Computed values

HSE06 predicts that Mg3BN3 in P4/mmm has a computed band gap of 1.25 eV.
HSE06 predicts that SrCa2Sb2 in P-3m1 (on the lattice of SrCa2As2) has a computed band gap of 1.66 eV.
rev-vdW-DF2 predicts that bcc In has a computed band gap of 0.00 eV. In the lab, In (phase not stated) shows a band gap of 0 eV (a metal, no gap).
LDA gives Li2H6PtO6 in P-3 a computed band gap of 2.63 eV.
HSE06 gives cubic MnRuRhGe in F4̄3m a computed band gap of 0.00 eV.
HSE06 predicts that tetragonal Be₂SSe in P4̄m2 (P = 4.5 GPa) has a computed band gap of 3.27 eV.
PBEsol predicts that triclinic ZnGa₂STe₂Se in P1 ((100) plane strained biaxially by +0.8%) has a computed band gap of 0.83 eV.
r2SCAN predicts that AuIn3As2Te2 in P-4m2 (+2.25% shear strain between [110] and [001]) has a computed band gap of 0.00 eV.
HSE06 predicts that monoclinic NaCl₂ in C2/m (remark: doubtful: it relaxed to a cell whose proportions differ from the given one's by over 8%) has a computed band gap of 4.37 eV.
HSE06 gives beta-Si₃N₄ in P6₃/m (-2.25% strain applied along the [112̄0] axis) a computed band gap of 5.66 eV. As measured, unstrained Si3N4 (amorphous) has a band gap of 5.0 eV (approximate value).
HISS predicts that rhombohedral In₆AlAs₆P in R3m has a computed band gap of 0.99 eV.
TASK predicts that cubic Mg₄TeSe₃ in Pm3̄m ((111) biaxial strain, ε_∥ = +2%, ε_⊥ = 0) has a computed band gap of 3.22 eV.
HSE12 gives tetragonal Ba₅In in P4/mmm ((100) plane strained biaxially by -2.4%) a computed band gap of 0.00 eV.
WC gives HfTaNb7 in Cm a computed band gap of 0.00 eV.
r2SCAN gives trigonal CaScCu₂Al₂ in P3̄m1 a computed band gap of 0.00 eV.
SCAN+rVV10 gives rhombohedral YZrPSe in R3m a computed band gap of 0.00 eV.
HSE06 gives B5N3As2 in Imm2 (on the lattice of B5N3P2) a computed band gap of 0.00 eV.
HSE06+D3 predicts that ScAlCl6 in C2 (on the lattice of YAlCl6) has a computed band gap of 5.10 eV.
HSE06 predicts that orthorhombic VS in Pnma ((001) plane strained biaxially by -1%) has a computed band gap of 0.00 eV.
r2SCAN gives trigonal AgRhS₂ in P3̄m1 a computed band gap of 0.37 eV.
HSE06 predicts that orthorhombic CoIrGe₂ in Pmn2₁ (+2% strain along the [010] axis, no transverse cell relaxation) (remark: doubtful: it relaxed to a cell whose proportions differ from the given one's by over 8%) has a computed band gap of 0.00 eV.
HSE06+D3(BJ) predicts that CF5NS2 in P-1 (at 2 GPa) has a computed band gap of 4.57 eV.
r2SCAN+D4 predicts that AgAl3As2Se2 in P-4m2 has a computed band gap of 1.70 eV.
HISS predicts that BaCaSe2 in P63/mmc has a computed band gap of 2.95 eV.